Simulation summary

compound; space group; case; functional; typical Sn–Sn NN distance [Å]; typical nearest-neighbor distance from Sn to Al [Å]; typical Al–Al NN distance [Å]
aluminum; Fm-3m, No. 225; random distribution of Sn on the Al sublattice, 12.0 per 100 lattice sites; DFT-PBEsol; 3.13; 2.91; 2.79